Computed values

1. elementary step SiIOH* + * → SiOH* + I* on Mo3Si(110) with Si termination: harmonic transition-state theory on r2SCAN+rVV10//rev-vdW-DF2 (remark: the same calculation in rev-vdW-DF2 missed its lab check on barriers) log10 of the forward rate constant in s⁻¹ (200 °C) 11.2, log10 of the forward rate constant in s⁻¹ (300 °C) 11.5, log10 of the forward rate constant in s⁻¹ (400 °C) 11.7, log10 of the backward rate constant in s⁻¹ (300 °C, per site at unit coverages) 10.2
2. the Σ15 (5-12)[11-2] symmetric tilt grain boundary in L12 Al3Sc: RPBE (remark: not checked against measurements) grain boundary energy 0.885 J/m²
3. amorphous SiO2 with 4.1 OH/nm², loss peak (mostly the Si-O stretch of O bonded to Hf and Si) in the infrared difference spectrum (after less before, reacting groups only, field normal to the surface, 20 cm-1 line width) of the step O-H* + (O)2HfCl2* → (O)3HfCl* + HCl (earlier: HfCl4 binds at O-H and loses Cl as HCl, then the grafted group loses Cl as HCl to another O-H), 1.5 nm² cell: r2SCAN+rVV10 (remark: such values missed their lab check in r2SCAN+rVV10; one small patch, and a learned potential made the glass; the product may have lower forms) harmonic wavenumber 1122 cm-1
4. niobium disilicide [P6222], germanium-for-niobium substitution: r2SCAN relaxation volume (243-site supercell) 4.4 Å³, distance from the defect atom to the nearest Si atom 2.49 Å, displacement of the Ge defect atom from the center of its site 0.62 Å, Bader charge of the Ge defect atom -0.19 e
5. gallium nitride, calcium-for-gallium substitution, charge -1, no free-carrier scattering, 1e20 defects/cm³: r2SCAN + T-matrix and Boltzmann transport (remark: this method missed its lab check on dopants that give free carriers; the defect's scattering is probably a little low) mean phonon-defect scattering rate from the force-constant change alone (1 THz) 0.17 ns⁻¹, mean phonon-defect scattering rate from the force-constant change alone (1.5 THz) 0.94 ns⁻¹, mean phonon-defect scattering rate from the force-constant change alone (2 THz) 3.8 ns⁻¹, mean phonon-defect scattering rate from the force-constant change alone (3 THz) 70 ns⁻¹, mean phonon-defect scattering rate from the force-constant change alone (4 THz) 87 ns⁻¹, mean phonon-defect scattering rate from the force-constant change alone (6 THz) 30 ns⁻¹
6. layered hexagonal (held flat) Al0.67Sc0.33N with Gd on 12.5% of the cation sites, stress-free, one quasi-random Al26Sc16Gd6N48 cell: r2SCAN+rVV10 effective coordination number of Al 4.2, mean bond length of Al 1.980 Å, effective coordination number of Sc 4.8, mean bond length of Sc 2.134 Å, effective coordination number of Gd 4.9, mean bond length of Gd 2.274 Å
7. zincblende Ge0.5Si0.5, rhenium-for-silicon substitution: DD-RSH-CAM zero phonon line (electron capture at charge 0) 0.63 eV
8. clean Mo(110), MoCl5 adsorbed on a full inhibitor layer of trimethylamine (bound by NMe3 → C3H8N* + ½ H2; 3.3 per nm²), less one molecule per cell,, 1.54 nm² cell: optB88-vdW//r2SCAN+rVV10 (remark: not checked against measurements) molecular adsorption energy (negative if bound) -5.35 eV